Simulation summary

We ran PET-OMAD-S (machine-learned potential) on Ca₂YZn₃ (P4/mmm) and found that its volume is 22.9 Å³ per atom.

When Sc₂Cu₃ (I4/mmm) is calculated with DFT (r2SCAN), the volume is 15.7 Å³ per atom.

We ran DFT (r2SCAN) on Mg₂HgZnSe₂S₂ (C2) and found that its volume is 24.3 Å³ per atom.

We ran DFT (PBEsol) on HfRu3C (R-3m) and found that its volume is 13.2 Å³ per atom.

We ran DFT (r2SCAN) on La2PdGa (P4/mmm) and found that its volume is 25.8 Å³ per atom.

We ran PBEsol+U on Fe₂Si₃Ge₅As₃P₅ (P1) and found that its volume is 17.5 Å³ per atom.

We ran DFT (PBEsol) on HfZr₂O (C2) and found that its volume is 17.2 Å³ per atom.

When Rh₂ZnB (Cmcm) is calculated with DFT (r2SCAN), the volume is 11.8 Å³ per atom.

When Na₄Ta₃NbSe₆Te₂ (Cm) is calculated with SevenNet-l3i5 (machine-learned potential), the volume is 22.1 Å³ per atom.

We ran rVV10 on MoReS4 (Pm) and found that its volume is 18.5 Å³ per atom.

We ran DFT (r2SCAN) on Cu2InAlSe4 (Fmm2) and found that its volume is 23.0 Å³ per atom.

We ran PET-MAD-S 1.6 (machine-learned potential) on TiNb₃C₂As₂ (P3m1) and found that its volume is 14.1 Å³ per atom.